Computed values

Formula, Space group, Case, Method, ΔHf [eV/atom]
SiTe3, P32, no spin, r²SCAN+rVV10, -0.04